{"formula": "gaseous CdEt2", "xc": "PBE0-D3(BJ)", "central-atom-to-ligand Cd-C distance [Å]": 2.130, "partial charge on the central Cd from IAO population analysis [e]": 1.08, "Q_Bader of the central Cd [e]": 0.71}
{"formula": "gaseous CdMe2", "xc": "PBE0-D3(BJ)", "central-atom-to-ligand Cd-C distance [Å]": 2.111, "partial charge on the central Cd from IAO population analysis [e]": 1.11, "Q_Bader of the central Cd [e]": 0.73}